r2SCAN+D4 gives a sheet of InS in C2/m (3 layers) (remark: doubtful) an effective mass of electrons of 0.38 m_0.

PBEsol predicts that Al1 As5 Ga2 In2 in Cm (remark: doubtful: the gap is so narrow that the bands may be inverted) has an effective mass of electrons of 0.02 m_0.

PBE predicts that Al1 Ga4 N8 Sc1 Y2 in P3m1 has an effective mass of electrons of 0.24 m_0.

PBEsol gives B2 Ga3 In1 P6 in C2 an effective mass of electrons of 0.48 m_0.

GLLB-SC gives a two-dimensional crystal of S1 Se1 Zr1 in P3m1 (3 layers) an effective mass of electrons of 0.46 m_0.

PBE gives a two-dimensional crystal of Bi2 Br3 I3 in Cm (2 layers) an effective mass of electrons of 0.45 m_0.

LDA predicts that a sheet of 3R-MoSSe in R3m (2 layers) has an effective mass of electrons of 0.53 m_0.

mBJ gives Mg2Zn3O5 in Cm an effective mass of electrons of 0.39 m_0.

PBE+D3(BJ) gives I4 La3 O4 Y1 in I4mm an effective mass of electrons of 0.88 m_0.

PBE gives O4 S3 Te1 Zr4 in R3 an effective mass of electrons of 0.90 m_0.

PBEsol predicts that Al2 Ge1 O6 Sn1 in R3 has an effective mass of electrons of 0.70 m_0.

PBEsol gives SnSi2Ge3N8 in Pm an effective mass of electrons of 0.31 m_0.

r2SCAN predicts that Cd1 O7 Si2 Sn1 in C2 has an effective mass of electrons of 0.38 m_0.

LDA+U predicts that TiC2O6 in C222 has an effective mass of electrons of 2.09 m_0.

r2SCAN gives Al2 In1 N4 Y1 in Pmmm an effective mass of electrons of 0.18 m_0.

PBEsol gives PbMg5Te2Se4 in Cm an effective mass of electrons of 0.55 m_0.